Calculations on adsorbed NH$_{2}$ on Ir(111) with preadsorbed CH$_{2}$CHCH$_{2}$ at 2.9 per nm² (supercell area of 1.03 nm²) with rev-vdW-DF2 (remark: this method missed its lab check on clean surfaces) yield a formation energy referenced to gas-phase NH$_{3}$ and H$_{2}$ of -0.24 eV and a change in adsorption energy relative to the clean surface (positive = weaker binding) of 0.27 eV.

Calculations on CH2 adsorbed on Rh(111) precovered with 1.9 (EtCp) per nm² (1.57 nm² cell) with r²SCAN+rVV10//rev-vdW-DF2 (remark: the same calculation in rev-vdW-DF2 missed its lab check on clean surfaces; the slab's lower magnetic state isn't used) yield a formation energy referenced to gas-phase CH$_{4}$ and H$_{2}$ of 0.86 eV.

With HISS, we obtain for O vacancy near the amorphous HfO$_{2}$/amorphous In$_{2}$O$_{3}$ interface (5.0 Å into the a-In$_{2}$O$_{3}$ layer from interface 1, bonded to 4 In, E$_{F}$ at E$_{V}$(a-In$_{2}$O$_{3}$), reference: O$_{2}$ molecules) (remark: one site in one model; not checked against measurements) a formation energy, charge state 0 of 3.41 eV.

Calculations on SiH$_{2}$I on the Si-terminated (10$\bar{1}$2) surface of NbSi$_{2}$ precovered with 16.3 F/nm² (supercell area of 1.53 nm²) with RPBE//rev-vdW-DF2 (remark: the same calculation in rev-vdW-DF2 missed its lab check on clean surfaces; the surface itself rearranges; the layer rearranges into a higher form than its reference, and a lower one may exist; an adsorbed state may be short-lived; the layer has a lower arrangement that the search missed; may include a further rebuilding of the surface) yield an energy of formation from SiH$_{4}$(g), HI(g) and H$_{2}$(g) of 0.64 eV.

With r²SCAN, we obtain for a near-interface V_O for SiO$_{2}$ on polar 4H-SiC faces, model 3 (2.3 Å into amorphous SiO$_{2}$ from interface 2, C face (000$\bar{1}$) of 4H-SiC against SiO$_{2}$, site bonded to 2 Si, E$_{F}$ at the 4H-SiC VBM, O$_{2}$ molecule reference) (remark: one site in one model; not checked against measurements) a formation energy, charge state +2 of 6.86 eV, a formation energy, charge state +1 of 6.55 eV and a formation energy, charge state 0 of 5.44 eV.

With RPBE//rev-vdW-DF2, we obtain for atomic N adsorbed on Ru(0001) precovered with 2.9 PF3 per nm² (1.02 nm² cell) (remark: the same calculation in rev-vdW-DF2 missed its lab check on clean surfaces) a formation energy referenced to gas-phase NH$_{3}$ and H$_{2}$ of 0.16 eV and a change in adsorption energy relative to the clean surface (positive = weaker binding) of 0.10 eV.